[HSE06//r2SCAN+rVV10] Si(111):OH (1 ML OH on the top Si atoms) after substitution of 7.8 OH nm⁻² by F, removal of one surface atom as SiF(g), 1.15 nm² supercell (remark: not checked against measurements; an upper bound): removal energy (at the easiest site found, with any ligands taken from the surface) = 6.03 eV